{"compound": "TiN/o-Hf₀.₅Zr₀.₅O₂/TiN stack in short circuit ((001)-oriented Pca2_1 film, Ti-terminated (111) electrodes)", "system": "8 cation planes thick, ordered alloy, rock-salt TiN strained to fit the film, abrupt single-domain model, polarization counted from cubic fluorite, with Sc in place of all the outermost cations and 1/2 O removed for each outermost cation at its top interface, polarized away from the top interface, at the interface that the polarization points toward", "method": "r2SCAN+rVV10", "remark": "not checked against measurements; the film became distorted at an interface; the film reconstructed here", "areal density of contacts from the film's O to the electrode's Ti [per nm²]": 22.7, "shortest length of contacts from the film's O to the electrode's Ti [Å]": 2.08, "mean length of contacts from the film's O to the electrode's Ti [Å]": 2.18, "areal density of contacts from the film's Hf to the electrode's Ti [per nm²]": 12.6, "shortest length of contacts from the film's Hf to the electrode's Ti [Å]": 2.87, "mean length of contacts from the film's Hf to the electrode's Ti [Å]": 3.29}